Computed values

Q: What does DFT-PBEsol give for orthorhombic TaTiGe₂Si₂ (#38)?
A: The mean atomic volume is 15.0 Å³ per atom.